Computed values

At the r2SCAN+SOC level, VZrTa2Ge2 (I4mm, No. 107) shows a formation energy from the elements of -0.40 eV atom⁻¹. At the DFT-r2SCAN level, LaY2Ga (P4/mmm, No. 123) shows a formation energy from the elements of -0.34 eV atom⁻¹. According to rVV10, Si2TeS3 (Cm, No. 8) has a formation energy from the elements of -0.52 eV atom⁻¹. At the optB88-vdW level, HfIr5Al4 (P4/mmm) (remark: doubtful: it includes the strain energy of another functional's geometry) shows a formation energy from the elements of -0.98 eV atom⁻¹. At the DFT-PBEsol level, CaGa3 (Pm-3m, No. 221) shows a formation energy from the elements of -0.33 eV atom⁻¹. At the vdW-DF level, Au2HgPbTe4 (I-42m) shows a formation energy from the elements of 0.00 eV atom⁻¹. According to PET-OMat-S+D3(BJ) (machine-learned potential), NaLiCu2S2 (Imm2) has a formation energy from the elements of -0.74 eV atom⁻¹. According to vdW-DF2, ilmenite MgSnO3 has a formation energy from the elements of -2.34 eV atom⁻¹. At the SCAN level, Ba3Pb2SnS6 (C2, No. 5) (remark: doubtful: it includes the strain energy of another functional's geometry) shows a formation energy from the elements of -1.48 eV atom⁻¹. According to rev-vdW-DF2, HfVSn (I4/mmm, No. 139) has a formation energy from the elements of -0.08 eV atom⁻¹. At the DFT-HSE06 level, TiAl2 (Cmcm, No. 63) (remark: doubtful: it includes the strain energy of another functional's geometry) shows a formation energy from the elements of -0.38 eV atom⁻¹. At the rMS-RPBEl level, MgAgSe2O6 (C2/m) shows a formation energy from the elements of -0.90 eV atom⁻¹. According to DFT-r2SCAN, BaSrZn4In2Ga2 (Amm2, No. 38) has a formation energy from the elements of -0.37 eV atom⁻¹. At the mBEEF level, TaNi2 (Fd-3m, No. 227) shows a formation energy from the elements of -0.22 eV atom⁻¹. At the DFT (LDA) level, Sn2Ge2Se2STe (Pm) (remark: doubtful: it includes the strain energy of another functional's geometry) shows a formation energy from the elements of -0.25 eV atom⁻¹. According to DFT-PBEsol, Ti2TaAl3 (P2/m, No. 10) has a formation energy from the elements of -0.36 eV atom⁻¹. At the DFT (LDA) level, CsRb4Cl5 (Immm, No. 71) (remark: doubtful: it includes the strain energy of another functional's geometry) shows a formation energy from the elements of -2.09 eV atom⁻¹. According to BEEF-vdW, TaNbC2 (R3m, No. 160) (remark: doubtful: it includes the strain energy of another functional's geometry) has a formation energy from the elements of -0.56 eV atom⁻¹. At the DFT (LDA) level, KRhS2 (P-3m1) (remark: doubtful: it includes the strain energy of another functional's geometry) shows a formation energy from the elements of -0.93 eV atom⁻¹. At the DFT-PBEsol level, YRuSi (P4/nmm, No. 129) shows a formation energy from the elements of -0.86 eV atom⁻¹. At the DFT-r2SCAN level, Pb4S3O5 (P1, No. 1) shows a formation energy from the elements of -0.50 eV atom⁻¹. At the DFT-HSE06 level, PbFI (P4/nmm) shows a formation energy from the elements of -1.60 eV atom⁻¹. At the PET-MAD-S 1.6 (machine-learned potential) level, Ga4AlBP6 (P3m1, No. 156) shows a formation energy from the elements of -0.42 eV atom⁻¹. According to DFT-PBEsol, InGa4P4Sb (Cm, No. 8) has a formation energy from the elements of -0.28 eV atom⁻¹. According to PET-MAD-S 1.6 (machine-learned potential), MgSc2Hf (P4/mmm, No. 123) has a formation energy from the elements of 0.01 eV atom⁻¹. According to DFT-PBEsol, CoGe (Pnma, No. 62) has a formation energy from the elements of -0.28 eV atom⁻¹. According to DFT (LDA), MgCd6SeTe6 (R3m) has a formation energy from the elements of -0.47 eV atom⁻¹. According to PBEsol+D3(BJ), BaCa3Te4 (Cmmm, No. 65) (remark: doubtful: it includes the strain energy of another functional's geometry) has a formation energy from the elements of -1.66 eV atom⁻¹. According to DFT-PBEsol, Sr2BiInS5 (Cmc21) has a formation energy from the elements of -1.28 eV atom⁻¹. At the DFT-HSE06 level, MgCdSeS (I41md) shows a formation energy from the elements of -1.04 eV atom⁻¹. At the BEEF-vdW level, BaAg2SiSTe3 (Cm, No. 8) shows a formation energy from the elements of -0.63 eV atom⁻¹. According to DFT (LDA), MgTaNi2 (Fm-3m, No. 225) has a formation energy from the elements of -0.17 eV atom⁻¹.